Within PET-OMat-S (machine-learned potential), Si substituting for Al (site 2 of 3) in GaAlN2 (space group Cm) (1 in 9) is found to have a substitution energy of 1.0 eV.
A sheet of GeSSe (space group P3m1) (4 layers) was studied in PBE+D3(BJ), where its cleavage energy equals 0.4 J/m2.